Calculated properties

r2SCAN+rVV10 run on freestanding (101)-oriented ZrO2 thin film 8 cation layers thick, cut from the ferroelectric orthorhombic Pca2_1 phase, polar axis c, with 1 HF taken up on each face per 37 Å² cell (remark: not checked against measurements; it may have no barrier to the lower form; only metastable) finished: d_7,8 (cation layers numbered from the P+ surface) = 1.691 angstrom